DFT results

solid Cr(C10H15N)(CO)3 (C10H15N has SMILES CC(c1ccccc1)N(C)C), molecular crystal, space group P212121, 4 formula units per primitive cell / rev-vdW-DF2 (remark: this method missed its lab check on differences between like compounds) / vibrational zero-point energy of the vapour relative to the solid: -4.1 kJ/mol